hexagonal vanadium monoselenide [P6₃/mmc] by GGA-PBE (remark: not the ground state; doubtful) → Drude plasma energy (in the basal plane) 2.114 eV, resistivity times mean free path, ρλ (in the basal plane) 39.01 10⁻¹⁶ Ω m²